Simulation summary

FeTaO4 [Pbcn]; r2SCAN+U; rms displacement at 298 K (Fe, a): 0.074 Å; rms displacement at 298 K (Fe, b): 0.072 Å; rms displacement at 298 K (Fe, c): 0.063 Å; rms displacement at 298 K (Ta, a): 0.056 Å; rms displacement at 298 K (Ta, b): 0.055 Å; rms displacement at 298 K (Ta, c): 0.056 Å
BeCdSn₂As₄ [I4̄]; r2SCAN+rVV10; theoretical least direct gap with spin-orbit coupling: 0.39 eV